{"compound": "IrSc3O6", "space_group": "No. 148", "system": "rhodium interstitial (Rh_i)", "method": "the study of a defect (r2SCAN, against HSE06's band edges)", "mid-gap defect formation energy in the most favourable chemical-potential limit [eV]": 4.51, "interstitial E_f at EF = Eg/2 (elemental chemical potential) [eV]": 4.33, "defect formation energy E_f (most stable site, EF at mid-gap, growth conditions favoring the defect) [eV]": 4.51}
{"compound": "Sr3MoO6", "space_group": "R-3", "system": "interstitial Co", "method": "the study of a defect (r2SCAN, against HSE06's band edges)", "mid-gap defect formation energy in the most favourable chemical-potential limit [eV]": -0.13, "interstitial E_f at EF = Eg/2 (elemental chemical potential) [eV]": -0.13}
{"compound": "Ga2Sr3As4", "space_group": "No. 15", "system": "carbon on the arsenic site (C_As)", "method": "the study of a defect (r2SCAN+rVV10, against HSE06's band edges)", "mid-gap defect formation energy in the most favourable chemical-potential limit [eV]": 2.30}
{"compound": "ScYO3", "space_group": "No. 73", "system": "phosphorus interstitial (P_i)", "method": "the study of a defect (r2SCAN, against HSE06's band edges)", "mid-gap defect formation energy in the most favourable chemical-potential limit [eV]": 2.82, "interstitial E_f at EF = Eg/2 (elemental chemical potential) [eV]": 2.75}
{"compound": "Sn3S4", "space_group": "No. 12", "system": "sodium interstitial (Na_i)", "method": "the study of a defect (r2SCAN+rVV10, against HSE06's band edges)", "mid-gap defect formation energy in the most favourable chemical-potential limit [eV]": -0.28, "interstitial E_f at EF = Eg/2 (elemental chemical potential) [eV]": -2.40}
{"compound": "AlZn2CuSe4", "space_group": "No. 121", "system": "phosphorus interstitial (P_i)", "method": "the study of a defect (r2SCAN, against HSE06's band edges)", "mid-gap defect formation energy in the most favourable chemical-potential limit [eV]": 3.22, "interstitial E_f at EF = Eg/2 (elemental chemical potential) [eV]": 3.11}
{"compound": "ordered inverse spinel TiZn2O4", "system": "titanium-on-zinc antisite defect (Ti_Zn)", "method": "the study of a defect (r2SCAN, against HSE06's band edges, with one trapped carrier's self-interaction removed)", "mid-gap defect formation energy in the most favourable chemical-potential limit [eV]": -1.94}
{"compound": "CdZnSn2Sb4", "space_group": "I-4", "system": "interstitial N", "method": "the study of a defect (r2SCAN+rVV10, against HSE06's band edges)", "mid-gap defect formation energy in the most favourable chemical-potential limit [eV]": 3.49, "interstitial E_f at EF = Eg/2 (elemental chemical potential) [eV]": 2.46}
{"compound": "Al3Ca3SbSi2O14", "space_group": "No. 150", "system": "copper interstitial (Cu_i)", "method": "the study of a defect (r2SCAN, against HSE06's band edges)", "mid-gap defect formation energy in the most favourable chemical-potential limit [eV]": 2.09, "interstitial E_f at EF = Eg/2 (elemental chemical potential) [eV]": 2.09}
{"compound": "ordered PbZr0.75Ti0.25O3", "space_group": "No. 107", "system": "interstitial oxygen (O_i)", "method": "the study of a defect (r2SCAN, against HSE06's band edges)", "mid-gap defect formation energy in the most favourable chemical-potential limit [eV]": 1.13, "interstitial E_f at EF = Eg/2 (elemental chemical potential) [eV]": 0.03}
{"compound": "4H-GaSe", "system": "ruthenium on the selenium site (Ru_Se)", "method": "the study of a defect (r2SCAN+rVV10, against HSE06's band edges)", "mid-gap defect formation energy in the most favourable chemical-potential limit [eV]": 3.59}
{"compound": "Cu2ZnSnSe2S2", "space_group": "Fmm2", "system": "interstitial F", "method": "the study of a defect (r2SCAN, against HSE06's band edges)", "mid-gap defect formation energy in the most favourable chemical-potential limit [eV]": 1.16, "interstitial E_f at EF = Eg/2 (elemental chemical potential) [eV]": -2.18}
{"compound": "Mg2C", "space_group": "No. 225", "system": "phosphorus interstitial (P_i)", "method": "the study of a defect (r2SCAN, against HSE06's band edges)", "mid-gap defect formation energy in the most favourable chemical-potential limit [eV]": 4.87, "interstitial E_f at EF = Eg/2 (elemental chemical potential) [eV]": 2.81}
{"compound": "CuAg2PO4", "space_group": "No. 1", "system": "chromium on the copper site (Cr_Cu)", "method": "the study of a defect (r2SCAN, against HSE06's band edges)", "mid-gap defect formation energy in the most favourable chemical-potential limit [eV]": 2.65}
{"compound": "La2NHCl2", "space_group": "No. 72", "system": "sulfur on the chlorine site (S_Cl)", "method": "the study of a defect (r2SCAN, against HSE06's band edges)", "mid-gap defect formation energy in the most favourable chemical-potential limit [eV]": 1.12}
{"compound": "ordered Sb2Se2.625S0.375", "space_group": "No. 2", "system": "iron interstitial (Fe_i)", "method": "the study of a defect (r2SCAN+rVV10, against HSE06's band edges)", "mid-gap defect formation energy in the most favourable chemical-potential limit [eV]": 1.40, "interstitial E_f at EF = Eg/2 (elemental chemical potential) [eV]": 0.75}
{"compound": "ordered Mg0.25Hg0.25Zn0.5S", "space_group": "No. 121", "system": "nickel interstitial (Ni_i)", "method": "the study of a defect (r2SCAN, against HSE06's band edges)", "mid-gap defect formation energy in the most favourable chemical-potential limit [eV]": 1.65, "interstitial E_f at EF = Eg/2 (elemental chemical potential) [eV]": 1.16}
{"compound": "α-Si3N4", "system": "beryllium on the silicon site (Be_Si)", "method": "the study of a defect (r2SCAN, against HSE06's band edges)", "mid-gap defect formation energy in the most favourable chemical-potential limit [eV]": 1.10}
{"compound": "CdTe", "system": "phosphorus interstitial (P_i)", "method": "the study of a defect (r2SCAN, against HSE06's band edges)", "mid-gap defect formation energy in the most favourable chemical-potential limit [eV]": 2.63, "interstitial E_f at EF = Eg/2 (elemental chemical potential) [eV]": 2.63}
{"compound": "stannite ZnCu2SiTe4", "space_group": "No. 121", "system": "selenium interstitial (Se_i)", "method": "the study of a defect (r2SCAN+rVV10, against HSE06's band edges)", "mid-gap defect formation energy in the most favourable chemical-potential limit [eV]": 2.34, "interstitial E_f at EF = Eg/2 (elemental chemical potential) [eV]": 1.60}
{"compound": "TiPb3O5", "space_group": "No. 4", "system": "hydrogen interstitial (H_i)", "method": "the study of a defect (r2SCAN, against HSE06's band edges)", "mid-gap defect formation energy in the most favourable chemical-potential limit [eV]": 0.62}
{"compound": "SiN2", "space_group": "No. 205", "system": "selenium on the nitrogen site (Se_N)", "method": "the study of a defect (r2SCAN, against HSE06's band edges)", "mid-gap defect formation energy in the most favourable chemical-potential limit [eV]": 8.38}
{"compound": "BeZnSi2As4", "space_group": "I-4", "system": "Ca on Zn's site", "method": "the study of a defect (r2SCAN, against HSE06's band edges)", "mid-gap defect formation energy in the most favourable chemical-potential limit [eV]": 2.20, "defect formation energy E_f (most stable site, EF at mid-gap, growth conditions favoring the defect) [eV]": 2.20}
{"compound": "Te2O5", "space_group": "No. 4", "system": "protactinium on the tellurium site (Pa_Te)", "method": "the study of a defect (r2SCAN, against HSE06's band edges)", "mid-gap defect formation energy in the most favourable chemical-potential limit [eV]": 1.42}
{"compound": "wurtz-stannite CdCu2SiSe4", "system": "iron interstitial (Fe_i)", "method": "the study of a defect (r2SCAN, against HSE06's band edges)", "mid-gap defect formation energy in the most favourable chemical-potential limit [eV]": 2.22, "interstitial E_f at EF = Eg/2 (elemental chemical potential) [eV]": 1.96}
{"compound": "Al2MgGeN4", "space_group": "No. 121", "system": "lithium interstitial (Li_i)", "method": "the study of a defect (r2SCAN, against HSE06's band edges)", "mid-gap defect formation energy in the most favourable chemical-potential limit [eV]": 0.87, "interstitial E_f at EF = Eg/2 (elemental chemical potential) [eV]": 0.29}
{"compound": "ordered Cd0.25Zn0.75S", "space_group": "No. 215", "system": "gallium interstitial (Ga_i)", "method": "the study of a defect (r2SCAN, against HSE06's band edges)", "mid-gap defect formation energy in the most favourable chemical-potential limit [eV]": 2.63, "interstitial E_f at EF = Eg/2 (elemental chemical potential) [eV]": 2.63}
{"compound": "Zr3O3N2", "space_group": "No. 63", "system": "vanadium on the zirconium site", "method": "the study of a defect (r2SCAN, against HSE06's band edges)", "mid-gap defect formation energy in the most favourable chemical-potential limit [eV]": 2.16}
{"compound": "ordered Sn0.125Ge0.875Te", "space_group": "No. 160", "system": "lithium interstitial (Li_i)", "method": "the study of a defect (r2SCAN+rVV10, against HSE06's band edges)", "mid-gap defect formation energy in the most favourable chemical-potential limit [eV]": 1.25, "interstitial E_f at EF = Eg/2 (elemental chemical potential) [eV]": -0.45}
{"compound": "ordered Zr0.5Ti0.5O2", "space_group": "No. 18", "system": "cobalt interstitial (Co_i)", "method": "the study of a defect (r2SCAN, against HSE06's band edges)", "mid-gap defect formation energy in the most favourable chemical-potential limit [eV]": -1.71, "interstitial E_f at EF = Eg/2 (elemental chemical potential) [eV]": -1.71}
{"compound": "Be2MgS3", "space_group": "No. 9", "system": "silver on the magnesium site (Ag_Mg)", "method": "the study of a defect (r2SCAN, against HSE06's band edges, with one trapped carrier's self-interaction removed)", "mid-gap defect formation energy in the most favourable chemical-potential limit [eV]": 0.01}
{"compound": "MgCd3S4", "space_group": "P-43m", "system": "Sb on S's site", "method": "the study of a defect (r2SCAN+rVV10, against HSE06's band edges)", "mid-gap defect formation energy in the most favourable chemical-potential limit [eV]": 1.89}